Simulation summary

r2SCAN+rVV10 gives tricarbonyl(trimethylenemethane)ruthenium adsorbed on a full inhibitor layer of (dimethylamino)trimethylsilane (bound by SiMe3(NMe2) → SiC3H9* + C2H6N*; 1.1 per nm²) on Ru(0001), with a quarter layer of O in hcp hollows (2×2) (1.76 nm² cell) (remark: the inhibitors move aside, over an unknown barrier) a closest C···Ru contact, C of the molecule to Ru of the surface of 2.14 Å, a vertical position of the precursor's Ru atom relative to the topmost non-hydrogen atom of the unperturbed layer, positive above of -1.7 Å and a net Bader charge on the adsorbed molecule of -1.25 e.